{"formula": "CaO", "sg": "Fm-3m", "case": "(211) surface, 15.6 Å slab, relaxed in the 1×1 cell, cut between atomic planes 0.98 Å apart, with Ca and O outermost on both sides, for the O atom 1.27 Å below the outermost atom", "xc": "r²SCAN", "outward relaxation relative to the bulk-terminated position [Å]": 0.14, "in-plane shift Δr_∥ from the bulk lattice site [Å]": 0.20, "net Bader charge [e]": -1.48, "closest O-Ca contact [Å]": 2.182}
{"formula": "a-InGaO (In:Ga = 1:1)", "case": "O atom (bonded to 3 Ga; 2.81 Å from the defect) at interstitial H (charge -1; as a hydroxyl; nearest metals In at 2.4 Å, Ga at 2.6 Å, In at 2.8 Å, Ga at 3.1 Å and Ga at 3.3 Å)", "xc": "r²SCAN", "remark": "not checked against measurements; a learned potential made the glass; metals trap two of the electrons, and in HSE06 such forms are almost never as stable as charge +1; without the cell's charged background, about 0.2 eV higher per unit of positive charge; with the core hole its sign may differ", "initial-state O 1s core-level shift (CLS) from the mean O binding energy in the defect-free film [eV]": -0.42, "change in the atom's initial-state O 1s binding energy on introducing the defect [eV]": 0.07}
{"formula": "second intermediate in the aqueous cleavage of the Si-Si bond of SiF3-SiH2CH3 (a cluster model of carbon-doped silicon) by water", "case": "3 further explicit waters, in pure water, associative path; at this point: adduct", "xc": "ωB97M-V/SMD//B3LYP-D4", "Wiberg bond index of the Si–Si bond to the leaving group": 0.86, "intrinsic atomic orbital partial charge on the central silicon atom [e]": 1.62, "leaving-silicon IAO charge [e]": 0.51}
{"formula": "O vacancy with added 2 H near the interface of Al2O3 on 4H-SiC(0001)", "case": "depth 0.8 Å from interface 1 into amorphous Al2O3, 4H-SiC Si face (0001)", "xc": "TASK", "remark": "one site in one model; shallow levels aren't counted", "stable charge state at the VBM of 4H-SiC [e]": 2, "stable charge state for E_F at the 4H-SiC conduction band minimum [e]": 0.00}